Simulation summary

With DFT-PBEsol, we obtain for In replacing Sn in Zr6PdSn2 (space group P31m, trigonal) (substitution level 1/6) a substitution energy of 0.88 eV. Calculations on Nb replacing vanadium (site 1 of 3) in V5Mo (space group P-3m1, trigonal) (substitution level 1/30) with r2SCAN+SOC (remark: doubtful: it includes the strain energy of another functional's geometry) yield a substitution energy of 0.31 eV. With DFT-PBEsol, we obtain for Na replacing Ca in CaY2ZrAs4 (space group P2/m, monoclinic) (substitution level 1/4) a substitution energy of 2.54 eV. Calculations on Cd substituting for Cu in Au4CuSn3 (space group P-6m2) (1 in 4) with DFT-PBEsol yield a substitution energy of -1.00 eV. With DFT-r2SCAN, we obtain for Si substituting for Ge in La4GeAs2 (space group I-42d) (1 in 4) a substitution energy of 0.44 eV. With PET-OMat-S (machine-learned potential), we obtain for Co replacing Rh in Sr3RhN3 (space group P63/m, hexagonal) (substitution level 1/4) a substitution energy of -0.30 eV. Calculations on Nb replacing Zr (16-fold site) in Zr2CoGa (space group P21/m, monoclinic) (substitution level 1/16) with SevenNet-l3i5 (machine-learned potential) (remark: doubtful: it relaxed to a cell whose proportions differ from the given one's by over 8%) yield a substitution energy of 0.46 eV. Calculations on Ga replacing Al in ordered W1.5Mo1.5Al (space group R32, rhombohedral) (substitution level 1/8) with vdW-DF-cx (remark: doubtful: it includes the strain energy of another functional's geometry) yield a substitution energy of 0.24 eV. Calculations on Li replacing Si (site 2 of 2) in moganite (SiO2) (space group C2/c, monoclinic) (substitution level 1/18) with DFT-r2SCAN yield a substitution energy of 11.12 eV. With DFT-HSE06, we obtain for Ge replacing Ga in GaSiTe4 (space group I-4, tetragonal) (substitution level 1/8) (remark: doubtful: the cells may differ in a second way, such as a distortion that only some of them made, so their differences needn't come from the stated change) a substitution energy of 0.24 eV. Calculations on Ta replacing Hf in 1T-HfTe2 (space group P-3m1, trigonal) (substitution level 1/9) with r2SCAN+D3(BJ) yield a substitution energy of 2.09 eV. With DFT (LDA), we obtain for N substituting for Cl (site 2 of 4) in Sc5CCl8 (space group C2/m) (1 in 16) (remark: doubtful: it includes the strain energy of another functional's geometry) a substitution energy of 1.46 eV. With DFT-PBEsol, we obtain for Sc replacing Zr in Cs2ZrO3 (space group Cmcm, orthorhombic) (substitution level 1/6) a substitution energy of 2.83 eV. With DFT (LDA), we obtain for Pd replacing Sn in L12 Pt3Sn (space group Pm-3m, cubic) (substitution level 1/8) (remark: doubtful: it includes the strain energy of another functional's geometry) a substitution energy of 1.97 eV. With LAK, we obtain for I replacing S (site 1 of 2) in TaS2H (space group R3m, rhombohedral) (substitution level 1/14) (remark: doubtful: it includes the strain energy of another functional's geometry) a substitution energy of 2.45 eV. With DFT-r2SCAN, we obtain for Cd replacing In (site 1 of 5) in In5GaPSb5 (space group Cm, monoclinic) (substitution level 1/15) a substitution energy of 0.53 eV. Calculations on Mo replacing Ru in Sc3Ru2Co (space group C2/m, monoclinic) (substitution level 1/8) with optB86b-vdW (remark: doubtful: it includes the strain energy of another functional's geometry) yield a substitution energy of 2.11 eV. Calculations on W replacing Mn in rock-salt MnN (space group Fm-3m, cubic) (substitution level 1/16) with DFT-r2SCAN (remark: not the ground state) yield a substitution energy of 0.77 eV. With DFT-PBEsol, we obtain for P replacing Se (next to 2 Hg and 2 Zn) in HgZn2SSe2 (space group Imm2, orthorhombic) (substitution level 1/10) a substitution energy of 1.42 eV. With MACE-MPA-0 (machine-learned potential), we obtain for As replacing B in wurtzite BP (substitution level 1/24) a substitution energy of 2.61 eV. Calculations on Se replacing Cl in LiH2OCl (space group Pmma, orthorhombic) (substitution level 1/8) with DFT-HSE06 yield a substitution energy of 3.10 eV. With DFT-PBEsol, we obtain for In replacing Pd in BaPdGa6 (space group P4/mmm, tetragonal) (substitution level 1/4) a substitution energy of 1.61 eV. With DFT-PBEsol, we obtain for Au replacing Pd in Hf2PdAg3 (space group P4mm, tetragonal) (substitution level 1/4) a substitution energy of 0.38 eV. Calculations on I replacing Se (site 2 of 2) in Pb6SSe2Te3 (space group P3m1, trigonal) (substitution level 1/8) with r2SCAN+rVV10 (remark: doubtful) yield a substitution energy of 0.36 eV. With r2SCAN+rVV10, we obtain for Cd replacing Ag in AgAuS2 (space group P-1, triclinic) (substitution level 1/9) (remark: doubtful: it includes the strain energy of another functional's geometry) a substitution energy of -0.81 eV. Calculations on As replacing N in MgGeN2 (space group I-42d, tetragonal) (substitution level 1/20) with WC (remark: doubtful: it includes the strain energy of another functional's geometry) yield a substitution energy of 3.11 eV. With MS-B86bl, we obtain for Cd replacing Pd (site 2 of 3) in Ba2Pd4SbBi3 (space group C222, orthorhombic) (substitution level 1/12) (remark: doubtful: it includes the strain energy of another functional's geometry) a substitution energy of 0.43 eV. With r2SCAN+rVV10, we obtain for vanadium replacing Al in β1-Cu3Al (substitution level 1/8) (remark: doubtful) a substitution energy of 1.55 eV. With vdW-DF3-opt2, we obtain for Zn replacing Au in V2MoAu (space group P4/mmm, tetragonal) (substitution level 1/8) (remark: doubtful: it includes the strain energy of another functional's geometry) a substitution energy of 0.06 eV. With PET-OMat-S (machine-learned potential), we obtain for Sb replacing Zn in KZn2BO3Br2 (space group R32, rhombohedral) (substitution level 1/14) a substitution energy of 2.26 eV. Calculations on P replacing Te in Sc5Si2Te (space group Fmmm, orthorhombic) (substitution level 1/4) with DFT-HSE06 yield a substitution energy of -0.25 eV. With DFT (LDA), we obtain for Sn replacing In in InAl5Sb6 (space group P3m1, trigonal) (substitution level 1/4) (remark: doubtful: it includes the strain energy of another functional's geometry) a substitution energy of 0.98 eV.